First-principles data

LC-ωPBE run on ordered Cd0.75Mg0.25S0.75Te0.25 [R3m] finished: C33 = 97.86 GPa, C44 = 16.53 GPa, ν (Hill average) = 0.360, longitudinal wave speed cL in a polycrystal = 4.310 km/s, aggregate shear-wave velocity VS = 2.014 km/s, Debye temperature ΘD from the average sound velocity = 227.7 K
PET-OMat-S (machine-learned potential) run on La2InCd [P4/mmm] finished: E_f = -0.4 eV per atom
HISS run on Hf2MoCN2 [Imm2] finished: calculated band-gap energy = 0.0 eV
WC run on TiMo2 [Fd-3m] finished: mean density of states in a window of roughly ±0.2 eV centred on EF = 0.586 states/eV per atom
optB88-vdW run on ordered W0.5Mo0.5Si0.5Ge1.5 [Cm], ε = +1% along [100], all other strain components zero finished: mean density of states in a window of roughly ±0.2 eV centred on EF = 0.214 states/eV per atom
EV93 run on Cd3AsClI2 [Pm] finished: reciprocal of the direction-averaged inverse hole effective mass = 0.337 m0
rSCAN run on Ba2AlAsO6 [Fm-3m] finished: volume per atom = 12 Å3/atom
DFT (PBEsol) run on Pd3PtAg4 [C222] finished: mean density of states in a window of roughly ±0.4 eV centred on EF = 0.704 states/eV per atom, GH = 54.03 GPa, VRH Young's modulus = 146.2 GPa, highest zone-center phonon frequency of the computed cell = 208.7 cm^-1, alloy formation enthalpy from the I41/amd parent compounds PdAg and PtAg = -3.877 meV atom⁻¹, ν (Hill average) = 0.353